Calculated properties

Crystal & Space group & System & Functional & Remark & ²⁹Si isotropic hf coupling (A$_{xx}$ + A$_{yy}$ + A$_{zz}$)/3 [MHz] & b(²⁹Si) (A∥ = a + 2b) [MHz] \\
\hline
sinoite (disilicon dinitride oxide) & - & $\mathrm{F_{O}}$-$\mathrm{F_{O}}$, charge -1, spin 1/2, about Cs symmetry, nucleus: Si with 3 N at 1.74 to 1.77 Å, 2.94 Å from the atom with the most spin, mean of 2 alike & HSE & this charge is never the stable one; the isotropic part lacks core polarization & -11.4 & -0.87 \\
beta-silicon nitride & P6$_{3}$/m & $\mathrm{Hf_{Si}}$-$\mathrm{C_{Si}}$, charge -1, spin 1/2, about Cs symmetry, nucleus: Si with 4 N at 1.73 to 1.74 Å, 2.65 Å from the atom with the most spin, mean of 2 alike & HSE & the isotropic part lacks core polarization & -28.7 & -1.91 \\
α-aluminum oxide & R$\bar{3}$c & $\mathrm{Si_{Al}}$-$\mathrm{Ga_{Al}}$, charge 0, spin 1/2, about C3 symmetry, nucleus: Si with 6 O at 1.81 to 1.82 Å, part of the defect, 2.9 Å from the atom with the most spin & HSE & this charge is never the stable one; the isotropic part lacks core polarization & 3.35 & -0.47 \\
silicon-I & - & $\mathrm{O_{i}}$-$\mathrm{Se_{Si}}$, charge +1, spin 1/2, about Cs symmetry, nucleus: Si with 1 O at 1.60 Å, 2 Si at 2.32 Å and 1 Se at 2.44 Å, 4.09 Å from the atom with the most spin & PBEsol on HSE06 geometries & probably depends on the cell's size; the isotropic part lacks core polarization & -13.3 & -5.17 \\
ZrSiO$_{4}$ (zirconium silicate) & I4$_{1}$/amd & $\mathrm{La_{Zr}}$-$\mathrm{F_{O}}$, charge +1, spin 1/2, about C1 symmetry, nucleus: Si with 4 O at 1.61 to 1.66 Å, 2.87 Å from the atom with the most spin & DD-PBE0 on HSE06 geometries & the defect's images may have set the spin's place; the isotropic part lacks core polarization & 13.1 & -0.55 \\
3C-SiC & F-43m & Au on Si's site, 3C polytype, charge 0, spin 3/2, about Td symmetry, nucleus: Si with 4 C at 1.85 to 1.89 Å, 3.12 Å from the atom with the most spin, mean of 12 alike & PBEsol on HSE06 geometries & the isotropic part lacks core polarization & 1.90 & -0.28 \\
zinc-blende SiGe & F$\bar{4}$3m & $\mathrm{Co_{Si}}$ center, an ordered alloy, charge 0, spin 1/2, about C3v symmetry, nucleus: Si with 4 Ge at 2.39 to 2.40 Å, 3.92 Å from the atom with the most spin, mean of 3 alike & PBEsol on HSE06 geometries & another electronic state than HSE06's; may be spin-contaminated; the isotropic part lacks core polarization & -5.05 & -0.73 \\
alpha-quartz SiO2 & P3221 & Tc on Si's site, charge 0, spin 1/2, about C2 symmetry, nucleus: Si with 4 O at 1.61 to 1.62 Å, 3.16 Å from the atom with the most spin, mean of 2 alike & PBEsol on HSE06 geometries & the ground state is unsure; the isotropic part lacks core polarization & -23.5 & -1.89 \\
hafnon (hafnium silicate) & - & $\mathrm{Mn_{Hf}}$ center, charge -2, spin 5/2, about D2d symmetry, nucleus: Si with 4 O at 1.60 to 1.64 Å, 3.0 Å from the atom with the most spin, mean of 2 alike & PBEsol on HSE06 geometries & the isotropic part lacks core polarization & 0.23 & -0.53 \\